{"compound": "AlIn₂O₆Sc", "space_group": "R3, rhombohedral", "system": "on the lattice of ScGa2AlO6", "method": "DFT-r2SCAN", "remark": "doubtful", "hole effective mass (harmonic mean over directions) [m0]": 1.284}